Calculated properties

Ta2Pt9Ni in P4/mmm | r2SCAN (remark: doubtful) | enthalpy of formation: -0.56 eV per atom
BaCuGa2 in Cmcm | LDA (remark: doubtful: it includes the strain energy of another functional's geometry) | enthalpy of formation: -0.37 eV per atom
YLuSb in P4/nmm | r2SCAN | enthalpy of formation: -0.95 eV per atom
Ge4Sn2SeTe5 in P3m1 | PBEsol | enthalpy of formation: -0.18 eV per atom
BaLi4Sb2 in R-3m | HSE06 (remark: doubtful: it includes the strain energy of another functional's geometry) | enthalpy of formation: -0.90 eV per atom
Bi2S2Te in I4/mmm | r²SCAN+D4 | enthalpy of formation: -0.21 eV per atom
RbLiAgF6 in P-31c | WC (remark: doubtful: it includes the strain energy of another functional's geometry) | enthalpy of formation: -1.78 eV per atom
NbW3Se5Te3 in P3m1 | HSE06+D3(BJ) (remark: doubtful: it includes the strain energy of another functional's geometry) | enthalpy of formation: -0.47 eV per atom
Ta2WMo5 in I4/mmm | optB88-vdW | enthalpy of formation: -0.13 eV per atom
BaSrAl4S4Se4 in C222 | LDA (remark: doubtful: it includes the strain energy of another functional's geometry) | enthalpy of formation: -1.49 eV per atom
Ta4Fe2NiPdSn4 in I-4 | MACE-MPA-0 (machine-learned potential) | enthalpy of formation: -0.10 eV per atom
Cu3GaS6 in Cmmm | LDA (remark: doubtful: it includes the strain energy of another functional's geometry) | enthalpy of formation: -0.17 eV per atom